First-principles data

With DFT (PBEsol), we obtain for LuNi$_{2}$Si$_{2}$ (space group I4/mmm) a formation energy per atom of -0.89 eV atom⁻¹.